First-principles data

Q: What does DFT-LDA give for layered hexagonal AlN alloyed with In (16.7% of the cation sublattice), flat layers imposed (-1% biaxial strain relative to the wurtzite phase's (0001) plane, one Al40In8N48 SQS cell) (remark: not checked against measurements)?
A: The total energy relative to the wurtzite-structure film is 569.4 meV per formula unit.

Task: estimate the DFT-LDA result for layered hexagonal (held flat) GaN with La on 16.7% of the cation sites (clamped to the wurtzite phase's (0001) plane at +1% biaxial strain, one quasi-random Ga40La8N48 cell) (remark: not checked against measurements).
Answer: total energy relative to the wurtzite-structure film 418.4 meV per formula unit

Task: estimate the r2SCAN meta-GGA result for layered hexagonal GaN alloyed with Lu (16.7% of the cation sublattice), flat layers imposed (-2% biaxial strain relative to the wurtzite phase's (0001) plane, one Ga40Lu8N48 SQS cell) (remark: not checked against measurements).
Answer: total energy relative to the wurtzite-structure film 528.5 meV per formula unit

Q: What does DFT (PBEsol) give for AlN in the layered hexagonal phase, with the layers constrained to be flat (pinned to the wurtzite polymorph's (0001) surface mesh, biaxial in-plane strain of 0%) (remark: not checked against measurements)?
A: The total energy relative to the wurtzite-structure film is 397.0 meV per formula unit.

Task: estimate the DFT-LDA result for layered hexagonal (held flat) AlN with Sc on 33.3% of the cation sites (clamped to the wurtzite phase's (0001) plane at +3% biaxial strain, one quasi-random Al32Sc16N48 cell) (remark: not checked against measurements).
Answer: total energy relative to the wurtzite-structure film 24.7 meV per formula unit

Task: estimate the HSE06 on r²SCAN+rVV10 geometries result for layered hexagonal AlN alloyed with Lu (33.3% of the cation sublattice), flat layers imposed (-2% biaxial strain relative to the wurtzite phase's (0001) plane, one Al32Lu16N48 SQS cell) (remark: not checked against measurements).
Answer: total energy relative to the wurtzite-structure film 466.9 meV per formula unit

Q: What does DFT (PBEsol) give for layered hexagonal (held flat) ZnO with Mg on 16.7% of the cation sites (clamped to the wurtzite phase's (0001) plane at +2% biaxial strain, one quasi-random Zn40Mg8O48 cell) (remark: not checked against measurements)?
A: The total energy relative to the wurtzite-structure film is 130.3 meV per formula unit.

Q: What does DFT (PBEsol) give for layered hexagonal (held flat) GaN with Gd on 8.33% of the cation sites (clamped to the wurtzite phase's (0001) plane at +3% biaxial strain, one quasi-random Ga44Gd4N48 cell) (remark: not checked against measurements)?
A: The total energy relative to the wurtzite-structure film is 358.2 meV per formula unit.

Task: estimate the r2SCAN meta-GGA result for layered hexagonal AlN alloyed with In (8.33% of the cation sublattice), flat layers imposed (+3% biaxial strain relative to the wurtzite phase's (0001) plane, one Al44In4N48 SQS cell) (remark: not checked against measurements).
Answer: total energy relative to the wurtzite-structure film 266.7 meV per formula unit

Q: What does HSE06 on r²SCAN+rVV10 geometries give for layered hexagonal Al0.67Sc0.33N alloyed with Y (8.33% of the cation sublattice), flat layers imposed (+1% biaxial strain relative to the wurtzite phase's (0001) plane, one Al28Sc16Y4N48 SQS cell) (remark: not checked against measurements)?
A: The total energy relative to the wurtzite-structure film is 164.1 meV per formula unit.

Q: What does DFT-LDA give for layered hexagonal AlN alloyed with In (33.3% of the cation sublattice), flat layers imposed (+2% biaxial strain relative to the wurtzite phase's (0001) plane, one Al32In16N48 SQS cell) (remark: not checked against measurements)?
A: The total energy relative to the wurtzite-structure film is 379.6 meV per formula unit.

Task: estimate the DFT-LDA result for layered hexagonal AlN alloyed with Gd (16.7% of the cation sublattice), flat layers imposed (+3% biaxial strain relative to the wurtzite phase's (0001) plane, one Al40Gd8N48 SQS cell) (remark: not checked against measurements).
Answer: total energy relative to the wurtzite-structure film 218.9 meV per formula unit

Q: What does DFT (PBEsol) give for layered hexagonal AlN alloyed with Sc (41.7% of the cation sublattice), flat layers imposed (0% biaxial strain relative to the wurtzite phase's (0001) plane, one Al28Sc20N48 SQS cell) (remark: not checked against measurements)?
A: The total energy relative to the wurtzite-structure film is 121.9 meV per formula unit.

Task: estimate the HSE06 on r²SCAN+rVV10 geometries result for layered hexagonal Al0.75Sc0.25N alloyed with B (8.33% of the cation sublattice), flat layers imposed (+3% biaxial strain relative to the wurtzite phase's (0001) plane, one Al32Sc12B4N48 SQS cell) (remark: not checked against measurements).
Answer: total energy relative to the wurtzite-structure film 120.4 meV per formula unit

Q: What does DFT (PBEsol) give for layered hexagonal Al0.75Sc0.25N alloyed with La (8.33% of the cation sublattice), flat layers imposed (-1% biaxial strain relative to the wurtzite phase's (0001) plane, one Al32Sc12La4N48 SQS cell) (remark: not checked against measurements)?
A: The total energy relative to the wurtzite-structure film is 356.3 meV per formula unit.

Task: estimate the r²SCAN+rVV10 result for layered hexagonal (held flat) Al0.67Sc0.33N with Ga on 16.7% of the cation sites (clamped to the wurtzite phase's (0001) plane at +1% biaxial strain, one quasi-random Al24Sc16Ga8N48 cell) (remark: not checked against measurements).
Answer: total energy relative to the wurtzite-structure film 206.2 meV per formula unit

Q: What does HSE06 on r²SCAN+rVV10 geometries give for layered hexagonal GaN alloyed with Y (8.33% of the cation sublattice), flat layers imposed (-1% biaxial strain relative to the wurtzite phase's (0001) plane, one Ga44Y4N48 SQS cell) (remark: not checked against measurements)?
A: The total energy relative to the wurtzite-structure film is 548.1 meV per formula unit.

Q: What does DFT-LDA give for layered hexagonal GaN alloyed with Y (33.3% of the cation sublattice), flat layers imposed (-3% biaxial strain relative to the wurtzite phase's (0001) plane, one Ga32Y16N48 SQS cell) (remark: not checked against measurements)?
A: The total energy relative to the wurtzite-structure film is 419.7 meV per formula unit.

Q: What does r²SCAN+rVV10 give for GaN in the layered hexagonal phase, with the layers constrained to be flat (pinned to the wurtzite polymorph's (0001) surface mesh, biaxial in-plane strain of +3%) (remark: not checked against measurements)?
A: The total energy relative to the wurtzite-structure film is 440.9 meV per formula unit.

Q: What does HSE06 on r²SCAN+rVV10 geometries give for layered hexagonal GaN alloyed with Lu (8.33% of the cation sublattice), flat layers imposed (+1% biaxial strain relative to the wurtzite phase's (0001) plane, one Ga44Lu4N48 SQS cell) (remark: not checked against measurements)?
A: The total energy relative to the wurtzite-structure film is 471.1 meV per formula unit.

Task: estimate the DFT (PBEsol) result for layered hexagonal GaN alloyed with La (33.3% of the cation sublattice), flat layers imposed (0% biaxial strain relative to the wurtzite phase's (0001) plane, one Ga32La16N48 SQS cell) (remark: not checked against measurements).
Answer: total energy relative to the wurtzite-structure film 289.4 meV per formula unit

Task: estimate the r²SCAN+rVV10 result for layered hexagonal GaN alloyed with Sc (41.7% of the cation sublattice), flat layers imposed (+2% biaxial strain relative to the wurtzite phase's (0001) plane, one Ga28Sc20N48 SQS cell) (remark: not checked against measurements).
Answer: total energy relative to the wurtzite-structure film 157.0 meV per formula unit

Task: estimate the r²SCAN+rVV10 result for layered hexagonal AlN alloyed with Sc (25% of the cation sublattice), flat layers imposed (-2% biaxial strain relative to the wurtzite phase's (0001) plane, one Al36Sc12N48 SQS cell) (remark: not checked against measurements).
Answer: total energy relative to the wurtzite-structure film 438.7 meV per formula unit

Q: What does r²SCAN+rVV10 give for layered hexagonal (held flat) GaN with Sc on 33.3% of the cation sites (clamped to the wurtzite phase's (0001) plane at +3% biaxial strain, one quasi-random Ga32Sc16N48 cell) (remark: not checked against measurements)?
A: The total energy relative to the wurtzite-structure film is 174.6 meV per formula unit.

Q: What does DFT (PBEsol) give for layered hexagonal AlN alloyed with Gd (33.3% of the cation sublattice), flat layers imposed (-2% biaxial strain relative to the wurtzite phase's (0001) plane, one Al32Gd16N48 SQS cell) (remark: not checked against measurements)?
A: The total energy relative to the wurtzite-structure film is 444.6 meV per formula unit.

Task: estimate the DFT-LDA result for layered hexagonal (held flat) AlN with Gd on 8.33% of the cation sites (clamped to the wurtzite phase's (0001) plane at 0% biaxial strain, one quasi-random Al44Gd4N48 cell) (remark: not checked against measurements).
Answer: total energy relative to the wurtzite-structure film 393.0 meV per formula unit

Task: estimate the r2SCAN meta-GGA result for layered hexagonal Al0.67Sc0.33N alloyed with La (8.33% of the cation sublattice), flat layers imposed (-2% biaxial strain relative to the wurtzite phase's (0001) plane, one Al28Sc16La4N48 SQS cell) (remark: not checked against measurements).
Answer: total energy relative to the wurtzite-structure film 437.0 meV per formula unit

Q: What does r2SCAN meta-GGA give for layered hexagonal (held flat) GaN with B on 16.7% of the cation sites (clamped to the wurtzite phase's (0001) plane at +1% biaxial strain, one quasi-random Ga40B8N48 cell) (remark: not checked against measurements)?
A: The total energy relative to the wurtzite-structure film is 378.7 meV per formula unit.

Task: estimate the r²SCAN+rVV10 result for Mg-Ta co-doped h-BN-like AlN (16.7% Mg, 8.33% Ta of cation sites), constrained to be planar (-3% biaxial strain relative to the wurtzite phase's (0001) plane, one Al36Mg8Ta4N48 SQS cell) (remark: not checked against measurements).
Answer: total energy relative to the wurtzite-structure film 564.6 meV per formula unit

Q: What does r2SCAN meta-GGA give for layered hexagonal (held flat) Al0.75Sc0.25N with Ga on 16.7% of the cation sites (clamped to the wurtzite phase's (0001) plane at +1% biaxial strain, one quasi-random Al28Sc12Ga8N48 cell) (remark: not checked against measurements)?
A: The total energy relative to the wurtzite-structure film is 274.5 meV per formula unit.

Q: What does HSE06 on r²SCAN+rVV10 geometries give for layered hexagonal (held flat) GaN with Sc on 25% of the cation sites (clamped to the wurtzite phase's (0001) plane at -1% biaxial strain, one quasi-random Ga36Sc12N48 cell) (remark: not checked against measurements)?
A: The total energy relative to the wurtzite-structure film is 448.4 meV per formula unit.

Task: estimate the HSE06 on r²SCAN+rVV10 geometries result for layered hexagonal AlN alloyed with Sc (16.7% of the cation sublattice), flat layers imposed (+2% biaxial strain relative to the wurtzite phase's (0001) plane, one Al40Sc8N48 SQS cell) (remark: not checked against measurements).
Answer: total energy relative to the wurtzite-structure film 193.2 meV per formula unit